## monoclinic Hf1 O9 Pb3 Zr2 (space group Pm, no. 6)
WC results
enthalpy of formation: -2.65 eV per atom